Calculated properties

crystal & symmetry & functional & result \\
\hline
orthorhombic TiCoGe & Pnma & PBEsol & volume 13.4 Å³ per atom \\
Gd2Pt4Hg2As3 & I41/amd & PBE+U & formation energy -0.56 eV per atom \\